Computed values

wurtzite AlN (space group P6_3mc), As(Al), charge +1, spin 1/2, about Cs symmetry, nucleus: N with 3 Al at 1.88 to 1.91 Å and 1 As at 2.04 Å, with the most spin
functional: PBEsol on HSE06 geometries
remark: this charge is never the stable one
isotropic hyperfine parameter A_iso of ¹⁴N: 65.5 MHz
nitrogen-14 anisotropic hyperfine parameter (A∥ − a)/2: 10.9 MHz
quadrupolar coupling constant C_Q for nitrogen-14: 2.18 MHz
atomic spin population (Voronoi partitioning): 0.227 electrons

amorphous InGaZnO4, 10 non-hydroxyl O atoms (those within 4 Å of the defect) at interstitial H (charge -1; as a hydroxyl; nearest metals Zn at 2.1 Å, Ga at 2.4 Å, In at 2.5 Å, Zn at 2.6 Å and Zn at 2.7 Å)
functional: DFT (r2SCAN)
remark: not checked against measurements; a learned potential made the glass; metals trap two of the electrons, and in HSE06 such forms are almost never as stable as charge +1; includes a lasting rearrangement of the glass; without the cell's charged background, about 0.2 eV higher per unit of positive charge
average O 1s XPS binding-energy shift (initial-state approximation, referenced to the same atoms without the defect): 0.31 eV

diamond cubic Si (space group Fd-3m), Ta on Si's site, charge -1, 2 unpaired electrons, no free-carrier scattering
functional: r²SCAN + T-matrix and Boltzmann transport
remark: this method missed its lab check on dopants that give free carriers; leaves out scattering by the defect's spin or reorientation
lattice contribution to the thermal conductivity at 300 K with 1 × 10¹⁷ defects per cm³: 163 W/(m K)
phononic thermal conductivity at 300 K with 1 × 10¹⁸ defects per cubic centimeter: 152 W/(m K)
phonon thermal conductivity at 300 K and a defect density of 1 × 10¹⁹ cm⁻³: 116 W/(m K)
phonon thermal conductivity at 300 K and a defect density of 1 × 10²⁰ cm⁻³: 53.3 W/(m K)

bare ruthenium(0001), reaction Ru(tmm)(CO)3 → Ru(tmm)(CO)2* + CO* (Ru(tmm)(CO)3 = tricarbonyl(trimethylenemethane)ruthenium) at a full inhibitor layer of pyridine (bound by pyridine → pyridine*; 2.5 per nm²), less one molecule per cell,, in-plane cell area 1.57 nm², pressure of the gas 10 Pa
functional: transition-state theory on r²SCAN+rVV10
remark: not checked against measurements; with estimated vibrations
lg(r_net / s⁻¹) per site, competing pathways excluded, T = 150 °C: 4.2
lg(r_net / s⁻¹) per site, competing pathways excluded, T = 250 °C: 4.2
lg(r_net / s⁻¹) per site, competing pathways excluded, T = 350 °C: 4.0

monoclinic HfO2 (space group P2_1/c), (Si(Hf) + F(O)) complex, net charge +1, oxygen site of coordination number 3, defect symmetry C1
functional: DFT (r2SCAN)
mean separation of the defect's silicon atom from 2 neighbouring oxygen atoms: 1.725 Å
smallest bond length r(F–Hf) at the defect centre: 2.122 Å
total spin magnetic moment: 0 Bohr magnetons

tantalum silicide (Ta2Si) (space group I4/mcm)
functional: LAK
remark: not checked against measurements
specific Sharvin conductance, (001) plane: 0.522 ×10¹⁵ S/m²
specific Sharvin conductance, (100) plane: 0.421 ×10¹⁵ S/m²
specific Sharvin conductance, (110) plane: 0.430 ×10¹⁵ S/m²
specific Sharvin conductance, (101) plane: 0.479 ×10¹⁵ S/m²
specific Sharvin conductance, (111) plane: 0.483 ×10¹⁵ S/m²
direction-averaged specific Sharvin conductance: 0.466 ×10¹⁵ S/m²

amorphous SiO2 with 4.1×10¹⁴ OH/cm², reaction O-H* + AlMe2(OiPr) → O-AlMe(OiPr)* + CH4 (first ligand exchange), in-plane supercell area 1.45 nm²
functional: ωB97M-V//r²SCAN+rVV10
remark: r2SCAN+rVV10 missed its lab check on barriers; one patch of a glass that a learned potential made; the reference surface relaxed to a lower form
forward reaction barrier from the adsorbed state: 0.84 eV
E_TS relative to separated reactants: -0.91 eV
reverse activation barrier measured from the adsorbed final state: 1.45 eV

N in place of O at the 180° domain wall on (010) in polar orthorhombic (Pca21) Hf0.5Zr0.5O2, with the tetragonal pattern reversed and the polar layers in register, which is locally Pbca, cations ordered in planes that alternate along c, charge -1, defect at (0.25, 0.25, 0.25) of the non-polar parent's cell, 4-fold O site, one defect per 53 Å² of wall, wall moving with oxygen crossing the cation plane
functional: HSE06 on r²SCAN+rVV10 geometries
remark: not checked against measurements
energy barrier for moving the defect-free domain wall over the same wall area: 0.849 eV

amorphous In-Ga-Zn oxide (In:Ga:Zn = 1:3:2), O atom (neighbours Ga at 1.82 Å (which has 3 O), Ga at 1.83 Å (4 O); 2.67 Å from the defect) at an O vacancy (charge +1; the missing O was bonded to 2 Ga and 1 Zn; nearest metals Ga at 1.6 Å, Ga at 1.9 Å, Zn at 2.1 Å, Zn at 3.8 Å and Ga at 3.8 Å)
functional: HSE06 on r²SCAN geometries
remark: a learned potential made the glass; this form is never the stable one in HSE06
site-projected s spin magnetisation (PAW sphere): 0.006 electrons
atomic p spin population (PAW sphere): 0.074 electrons

calcium fluoride (CaF2) (space group Fm-3m), brittle cleavage parallel to the (110) crystallographic plane, CaF2 prototype, layer spacing at the cut 1.92 Å, each side ending in a mixed Ca/F plane
functional: DFT (r2SCAN)
remark: not checked against measurements
work of cleavage into two relaxed (1×1) surfaces: 1.486 J m-2
sum of the unrelaxed surface energies of the two cleavage faces (γ_1 + γ_2): 1.738 J m-2
ideal cleavage strength (rigid separation): 12.3 GPa
separation δ at maximum traction: 0.49 Å
ideal work of separation per severed bond (no relaxation): 0.28 eV

HfO2:Er (Pca2₁, 6.25% cation-site substitution, 1.56% of O sites vacant for charge balance), zero pressure, single Hf30Er2O63 SQS realization, uniform (no nucleation or domain walls) switching via Pbcm with through-plane O displacement past the cations
functional: r²SCAN+rVV10
remark: 4f levels left out
transition-state cell volume normalized per cation site: 32.72 Å^3
calculated band gap (at the transition state): 3.72 eV

0.25 ML O(fcc)/Ir(111)-(2×2), Ga atom (bonded to 3 C, and to O of the surface) of intact adsorbed GaEt3, surface coverage 0.98 nm⁻²
functional: r²SCAN on r²SCAN+rVV10 geometries
remark: at best metastable, as a reacted form is lower
ground-state partial charge on Ga from Bader analysis: 1.32 e
QTAIM charge of Ga in the presence of the core hole, including the hole's charge: 1.58 e
change in adsorbate Bader electron population from the ground state to the core-hole state (overestimates electron transfer): 0.46